First-principles data

| formula | symmetry | case | theory | remark | result |
|---|---|---|---|---|---|
| In2O3 with an amorphous structure | - | In atom (bonded to 5 O; 2.65 Å from the defect) at interstitial H (charge +1; as a hydroxyl; nearest metals In at 2.6 Å, In at 2.6 Å, In at 2.7 Å, In at 3.1 Å and In at 3.3 Å) | LAK on r2SCAN geometries | such values missed their lab check, which had only other elements; a learned potential made the glass | quadrupole coupling C_Q of ¹¹⁵In -337 MHz |
| low-density amorphous InGaZnO4 (5.53 g/cm³) | - | O atom (neighbours In at 2.08 Å (which has 4 O), In at 2.18 Å (5 O), In at 2.28 Å (6 O), In at 2.33 Å (5 O); 2.65 Å from the defect) at an O vacancy (charge +2; the missing O was bonded to 3 In and 1 Ga; nearest metals In at 1.7 Å, Ga at 2.5 Å, In at 2.5 Å, In at 2.6 Å and Zn at 3.0 Å) | LAK with a full core hole on r2SCAN geometries | such values missed their lab check; a learned potential made the glass; includes a lasting rearrangement of the glass | shift of the onset of the O K-edge absorption (relative to the same atom without the defect) 0.40 eV; shift of the centroid of the O K-edge absorption (relative to the same atom without the defect) -0.12 eV |
| non-crystalline Al2O3 carrying 7.2 fluorine atoms per nm² of surface | - | surface Al atom (bonded to 2 F and O, and to 2 F of the adsorbate; 0.9 Å below the adsorbate-free surface's top heavy atom) beside reacted NF3 (split into NO (with O from the slab, with no bond to the surface) and 3 × F (on Al)), adsorption density 0.90 nm⁻² | HSE06 ΔSCF on r2SCAN+rVV10 geometries | its lab check passed, but had no case like this; one small patch, and a learned potential made the glass; the surface is metastable, as it has a lower form; its calibration, in a metal, may not carry over; other products may be lower | core-level Al 2p3/2 binding energy (from the vacuum level of the adsorbate-free surface, calibrated to one measured line) 82.05 eV |
| NbP | I41md, tetragonal | - | rev-vdW-DF2 | not checked against measurements | harmonic enthalpy of formation at 298 K (from solid Nb and black phosphorus) -1.039 eV/atom |